{"formula": "ZnHfN2", "sg": "No. 156", "case": "at a pressure of 20 GPa", "xc": "PBEsol on HSE06 bands + spin-orbit coupling", "remark": "doubtful", "direction-averaged μe at 300 K [cm2/V·s]": 20.54, "300 K electron mobility parallel to the basal plane [cm2/V·s]": 26.96, "electron mobility μe in the c direction at 300 K [cm2/V·s]": 7.704, "300 K hole mobility μp, avg. over crystal directions [cm2/V·s]": 164.2, "μh (⊥ c, 300 K) [cm2/V·s]": 200.4, "c-axis hole mobility at 300 K [cm2/V·s]": 91.98}